Simulation summary

1. half-Heusler ZrRhBi: DFT (PBEsol) formation energy per atom -0.75 eV per atom
2. hexagonal B1 Pd3 [No. 182]: PET-OMAD-S (machine-learned potential) formation energy per atom -0.27 eV per atom
3. tetragonal Cs1 I5 In4 [No. 87]: vdW-DF3-opt2 formation energy per atom -0.91 eV per atom
4. TiNb3 [Fm-3m]: PET-OMAD-S (machine-learned potential) formation energy per atom 0.03 eV per atom
5. KRb3BeP2 [R3m]: r2SCAN meta-GGA formation energy per atom -0.49 eV per atom
6. monoclinic Al1 La1 Se2 [No. 11]: vdW-DF-C09 (remark: doubtful: it includes the strain energy of another functional's geometry) formation energy per atom -1.42 eV per atom
7. rhombohedral Ba2 In1 Mg3 [No. 166]: OFR2 formation energy per atom -0.23 eV per atom
8. trigonal Ca1 Cu2 Ga2 Sc1 [No. 164]: HSE06 hybrid DFT formation energy per atom -0.48 eV per atom